Simulation summary

| Crystal | Symmetry | Theory | net spin moment [μB per atom] |
|---|---|---|---|
| Pd$_6$NiZn | P4/mmm | r²SCAN+SOC | 0.28 |